{"compound": "Fe4Co3Pd", "space_group": "Cmmm", "method": "GGA-PBE", "average volume per atom [Å³ per atom]": 12.1}
{"compound": "MoWS2Se2", "space_group": "P-6m2", "system": "+0.75% biaxial strain in the (0001) plane", "method": "GFN1-xTB (tight binding)", "average volume per atom [Å³ per atom]": 18.4}
{"compound": "WSnO5", "space_group": "Cc, No. 9", "method": "GGA-PBEsol", "average volume per atom [Å³ per atom]": 12.0}
{"compound": "Na5In3O4", "space_group": "I4/mmm, No. 139", "method": "GGA-PBE", "average volume per atom [Å³ per atom]": 17.7}
{"compound": "MgCoO2", "space_group": "Pmn21", "system": "-1% biaxial strain in the (010) plane", "method": "rigid-ion Morse (force field)", "average volume per atom [Å³ per atom]": 11.9}
{"compound": "PbCd4S4Se", "space_group": "I-4m2", "system": "+3% biaxial strain in the (100) plane", "method": "SevenNet-l3i5+D3(BJ) (machine-learned potential)", "average volume per atom [Å³ per atom]": 28.6}
{"compound": "ordered Cu2Sb0.75As0.25", "space_group": "P4mm, No. 99", "method": "GGA-PBEsol", "average volume per atom [Å³ per atom]": 15.3}
{"compound": "TiPbS3", "space_group": "Pm-3m, No. 221", "system": "1.5 GPa", "method": "PET-OMat-S (machine-learned potential)", "average volume per atom [Å³ per atom]": 21.4}